Simulation summary

r2SCAN meta-GGA predicts that Co6MgLa8 [R-3] has a theoretical electronic band gap of 0.00 eV. r2SCAN meta-GGA gives Mg3B2N4 [Pmm2] a crystallographic density Dx of 2.95 g/cc, an energy above the convex hull of competing phases of 184 meV atom⁻¹ and an energy of cohesion of 5.02 eV atom⁻¹. r2SCAN meta-GGA gives TcMgO3 [R-3] a G of 64 GPa and a modulus of elasticity in tension of 171 GPa. r²SCANh predicts that ZrNiSi [F-43m] has a theoretical electronic band gap of 1.27 eV. r2SCAN meta-GGA predicts that Mo2HfO5 [P21/c] has a magnetization M of 0.00 μ_B/atom. PBEsol+DMFT at 600 K, paramagnetic predicts that MnMo2O4 [Ima2] (double counting: following, bands: pbesol, kelvin: 600) has a DMFT gap in the paramagnetic phase of 0.0 eV, a largest PM-state long-lived site magnetic moment along one axis calculated with DMFT of 4.80 Bohr magnetons and a largest instantaneous local magnetic moment along one axis from DMFT of 4.82 Bohr magnetons. r2SCAN meta-GGA predicts that In2FeMnO6 [P21/c] has a crystallographic density Dx of 6.72 g/cc, an energy above the convex hull of competing phases of 72 meV atom⁻¹ and an energy of cohesion of 4.77 eV atom⁻¹. r2SCAN meta-GGA gives Ru3YTe3O18 [R32] a bulk modulus K of 83 GPa.